Calculated properties

When Li5O2(OH) [#8] is calculated with DFT (r2SCAN), the net moment is 0.00 μB per atom.
When RhSnTe2 [#166] is calculated with BEEF-vdW, the net moment is 0.00 μB per atom.
We ran DFT (r2SCAN) on ZnS [Pnma] and found that its net moment is 0.00 μB per atom.
When K2TiTeO6 [#225] is calculated with r²SCAN+rVV10, the net moment is 0.00 μB per atom.